Computed values

Calculations on an O vacancy with one extra N atom near the interface between (001)-oriented bixbyite In2O3 and an amorphous Al2O3 overlayer (5.2 Å into the amorphous Al2O3 from interface 1) with HSE06 (remark: one site in one model; includes a wider rearrangement of the stack; this method missed its lab check) yield an ε(+3/+2) − E_VBM of bixbyite In2O3 of 2.24 eV, an ε(+2/0) − E_VBM of bixbyite In2O3 of 2.52 eV and an ε(+2/-1) − E_VBM of bixbyite In2O3 of 2.49 eV.